We ran AM05 on Cd2Zn3S2Se3 in R3m and found that its hole mass (harmonic mean over directions) is 0.308 m_e.
We ran HSE on SnBaRb2I6 in R3 (remark: doubtful) and found that its hole mass (harmonic mean over directions) is 1.123 m_e.
We ran GGA-PBEsol on Ag2SrTe2 in I4/mmm and found that its hole mass (harmonic mean over directions) is 0.393 m_e, its shear modulus (Hill average) is 15.69 GPa, its Young's modulus (Hill average) is 42.59 GPa, its elastic constant C11 is 85.35 GPa and its elastic constant C12 is 24.36 GPa.
We ran GGA-PBEsol on Pb6SeSTe4 in C2/m (remark: doubtful) and found that its hole mass (harmonic mean over directions) is 0.105 m_e.
When PdRb2F6 in P-3m1 is calculated with r²SCAN (remark: doubtful), the hole mass (harmonic mean over directions) is 7.306 m_e.
We ran r²SCAN on LiIBr2 in P6_3/mmc and found that its hole mass (harmonic mean over directions) is 1.157 m_e.
We ran r²SCAN on BiBeNa in P6_3/mmc and found that its hole mass (harmonic mean over directions) is 0.184 m_e.
When Zn4BeSe5 in R3m is calculated with r²SCAN, the hole mass (harmonic mean over directions) is 0.329 m_e.
When Al2AsSb in Pmn2_1 is calculated with SCAN, the hole mass (harmonic mean over directions) is 0.331 m_e.
We ran r2SCAN+D4 on In3AsS3 in Cm (remark: doubtful) and found that its hole mass (harmonic mean over directions) is 0.704 m_e.
When Al2S2Se in Imm2 is calculated with PBEsol+D3(BJ), the hole mass (harmonic mean over directions) is 0.795 m_e.
We ran PBEsol+U on Be2Cd3SeTe4 in I-4m2 and found that its hole mass (harmonic mean over directions) is 0.208 m_e.
We ran TASK on HIrS2 in R3m and found that its hole mass (harmonic mean over directions) is 0.886 m_e.
When Sn3Si5 in I-42m is calculated with r²SCAN, the hole mass (harmonic mean over directions) is 0.151 m_e.
When AgIn2S3I in Cm is calculated with r²SCAN (remark: doubtful), the hole mass (harmonic mean over directions) is 1.258 m_e.
When aluminum niobate in F-43m is calculated with HSE (remark: doubtful), the hole mass (harmonic mean over directions) is 2.170 m_e.
We ran r2SCAN+D3(BJ)-ATM on NbTaAl2O8 in Immm and found that its hole mass (harmonic mean over directions) is 1.646 m_e.
We ran r²SCAN on Sr4AsI5 in C2/m and found that its hole mass (harmonic mean over directions) is 0.888 m_e.
We ran r2SCAN+D3(BJ) on In4SeS3 in Pm and found that its hole mass (harmonic mean over directions) is 0.312 m_e, its highest zone-centre vibration of the computed cell is 310.5 cm⁻¹ and its energy of mixing from InS and InSe in the R-3m structure is 3.104 meV/atom.
We ran GGA-PBEsol on WMg2CaO6 in R3 (remark: doubtful) and found that its hole mass (harmonic mean over directions) is 4.256 m_e.
When BaSrAuAs in F-43m is calculated with r²SCAN, the hole mass (harmonic mean over directions) is 0.244 m_e, the shear modulus (Hill average) is 23.40 GPa, the Young's modulus (Hill average) is 59.33 GPa, the elastic constant C11 is 91.05 GPa and the elastic constant C12 is 18.25 GPa.
We ran r²SCAN on InLaSe2 in R-3m and found that its hole mass (harmonic mean over directions) is 0.306 m_e.
When H4CuO2Br2 in C2/m is calculated with PBEsol+U (remark: not the ground state; doubtful), the hole mass (harmonic mean over directions) is 1.471 m_e.
When PbSr4Te3Se2 in Cm is calculated with rev-vdW-DF2, the hole mass (harmonic mean over directions) is 0.248 m_e.